Calculated properties

We ran HSE06 on Al on Hf's site next to interstitial Cu in monoclinic HfO2 (P21/c) (in its lowest form at each charge) (remark: not checked against measurements) and found that its relaxation volume ΔV_rel of the 0 charge state is 0.8 Å3, its strain derivative of the formation energy in charge state 0 under tensile biaxial strain in the (001) plane is 83 meV/% and its formation energy change per unit tensile strain under [100] uniaxial stress, defect charge 0 is 19 meV/%.